Calculated properties

LAK on r2SCAN geometries predicts that a metal with a share of the trapped electrons at an O vacancy (charge 0) in InGaZnO$_{4}$ in a low-density amorphous state at 5.53 g/cm³ (remark: such values missed their lab check, which had only other elements; a learned potential made the glass; some sites may ionize in a larger cell; some sites include a lasting rearrangement of the glass) has a mean abs(C_Q) of ¹¹⁵In over 25 sites where the atom is In of 275 MHz, a min. absolute ¹¹⁵In QCC (C_Q, 25 In sites) of 93 MHz, a maximum magnitude of the ¹¹⁵In quadrupolar coupling constant C_Q over 25 In sites of 437 MHz, a 1σ scatter of absolute ¹¹⁵In C_Q values over 25 sites occupied by In of 85 MHz, a mean absolute ¹¹⁵In NQCC (C_Q) for the 3 sites with 3 O in the first coordination shell of 301 MHz and a mean absolute ¹¹⁵In NQCC (C_Q) for the 20 sites with 4 O in the first coordination shell of 274 MHz.